Simulation summary

| Crystal | System | Theory | Remark | Ir-F bond length in the transition state (breaking bond) [Å] | net Bader charge of the adsorbate at the transition state [e] | ZPVE correction to the forward barrier height [eV] |
|---|---|---|---|---|---|---|
| IrF* → Ir* + F* on C-precovered Ir(111) (3.9 C/nm²) | supercell area of 1.03 nm² | rev-vdW-DF2 | the saddle has no imaginary mode on a rigid slab; the layer rearranges into a higher form than its reference, and a lower one may exist; the search may have missed a lower arrangement of the layer | 3.26 | -0.38 | -0.01 |